First-principles data

r2SCAN+SOC gives TaTiSi4 (P2/c) (-1.5% biaxial strain in the (100) plane) an electronic density of states near the Fermi level (within about 0.4 eV) of 0.258 states/eV per atom.
AM05 predicts that Zn₆GeO₈ (Fm3̄m, cubic) (external pressure of 6 GPa) has an electronic density of states near the Fermi level (within about 0.4 eV) of 0.188 states/eV per atom.
mBEEF gives TaSe₅ (Cmcm, orthorhombic) (ε_biax = -0.5% in the (100) plane) an electronic density of states near the Fermi level (within about 0.4 eV) of 0.319 states/eV per atom.
vdW-DF3-opt1 gives Ni₂GeS₄ (Fd3̄m, cubic) (ε_biax = -1.5% in the (001) plane) an electronic density of states near the Fermi level (within about 0.4 eV) of 0.663 states/eV per atom, an elastic strain energy of 1.193 meV atom⁻¹ and an average in-plane stress (tensile positive) of -0.552 GPa.
OFR2 predicts that Ta₃Y₂S₆ (R32, rhombohedral) (constrained to the Ta₃In₂S₆ lattice) has an electronic density of states near the Fermi level (within about 0.4 eV) of 0.565 states/eV per atom.
r2SCAN predicts that Sc₃C₂Ge (P6₃/mmc, hexagonal) has an electronic density of states near the Fermi level (within about 0.4 eV) of 0.571 states/eV per atom.
r2SCAN predicts that In₂Au₄SbBi (Cccm, orthorhombic) (remark: doubtful) has an electronic density of states near the Fermi level (within about 0.4 eV) of 0.391 states/eV per atom.
GFN1-xTB (tight binding) gives NbPt4S6Se4 (P3m1) (+2.4% uniaxial strain along [11-20]) an electronic density of states near the Fermi level (within about 0.4 eV) of 0.469 states/eV per atom.
LDA gives BiInSb₂Te₆ (C2, monoclinic) (Imm2 ordering, 67% unlike pairs) an electronic density of states near the Fermi level (within about 0.4 eV) of 0.448 states/eV per atom.
N12 gives Fe2PdNi5 (Pbam) (+1% biaxial strain in the (001) plane) an electronic density of states near the Fermi level (within about 0.4 eV) of 0.989 states/eV per atom, a spin polarization near EF of -67.83 % and a largest local spin magnetic moment μ_spin of 2.825 μB.
PBEsol predicts that Fe₂CoNiGe₈ (Immm, orthorhombic) (ε_biax = -0.8% in the (010) plane) has an electronic density of states near the Fermi level (within about 0.4 eV) of 0.399 states/eV per atom, a spin polarization near EF of 18.69 %, a largest local spin magnetic moment μ_spin of 0.596 μB, an elastic strain energy of 2.096 meV atom⁻¹ and an average in-plane stress (tensile positive) of -2.594 GPa.
LDA predicts that MgZnCu₂N (P4/mmm, tetragonal) has an electronic density of states near the Fermi level (within about 0.4 eV) of 0.340 states/eV per atom.
v2-sregTM gives Sr₆AgPt (P3, trigonal) an electronic density of states near the Fermi level (within about 0.4 eV) of 0.812 states/eV per atom.
r2SCAN gives Co3RuAg6Cu6 (Pm) (+0.5% uniaxial strain along [100]) an electronic density of states near the Fermi level (within about 0.4 eV) of 0.482 states/eV per atom, a spin polarization near EF of -29.87 % and a largest local spin magnetic moment μ_spin of 2.056 μB.
LAK gives Zr₃W₃C₅ (Cm, monoclinic) (ε_biax = -1% in the (001) plane) an electronic density of states near the Fermi level (within about 0.4 eV) of 0.351 states/eV per atom.
HSE06 gives Ag2P2Se7 (C2/m) an electronic density of states near the Fermi level (within about 0.4 eV) of 0.520 states/eV per atom.
PBEsol predicts that Sc₆Bi₂SbTe₃ (C2/m, monoclinic) (ε_biax = -4.5% in the (001) plane) has an electronic density of states near the Fermi level (within about 0.4 eV) of 0.514 states/eV per atom, an elastic strain energy of 28.43 meV atom⁻¹ and an average in-plane stress (tensile positive) of -4.106 GPa.
r2SCAN gives Ti₅As₃ (P6₃/mcm, hexagonal) an electronic density of states near the Fermi level (within about 0.4 eV) of 0.848 states/eV per atom.
r2SCAN predicts that Mn₈Co₁₀NiPd (I4/mmm, tetragonal) (external pressure of 5 GPa) has an electronic density of states near the Fermi level (within about 0.4 eV) of 0.836 states/eV per atom, a spin polarization near EF of 29.73 % and a largest local spin magnetic moment μ_spin of 2.977 μB.
PBEsol gives TaVSi6C8 (Pm) (-3% uniaxial strain along [100]) an electronic density of states near the Fermi level (within about 0.4 eV) of 0.245 states/eV per atom, a spin polarization near EF of 2.07 %, a largest local spin magnetic moment μ_spin of 0.447 μB, an elastic strain energy of 12.67 meV atom⁻¹ and a uniaxial normal stress (compression negative) of -11.84 GPa.
vdW-DF predicts that WSiO4 (Pmmm) (Pmm2 order with 50% unlike pairs) has an electronic density of states near the Fermi level (within about 0.4 eV) of 0.347 states/eV per atom.
vdW-DF-cx gives In2GaAs3 (C2/m) (+2% biaxial strain in the (001) plane, other dimensions held) an electronic density of states near the Fermi level (within about 0.4 eV) of 0.329 states/eV per atom.
HSE06 gives ordered ScAs₀.₅Sb₀.₅ (P4/mmm, tetragonal) (P2/m ordering, 67% unlike pairs) an electronic density of states near the Fermi level (within about 0.4 eV) of 0.102 states/eV per atom.
r2SCAN gives Nb6Ti7 (R-3m) an electronic density of states near the Fermi level (within about 0.4 eV) of 1.459 states/eV per atom.